PW91 predicts that SnZrV$_2$H$_2$ (space group #25) has an electronic DOS in a window of about ±0.2 eV centered on the Fermi energy of 0.525 states/eV per atom.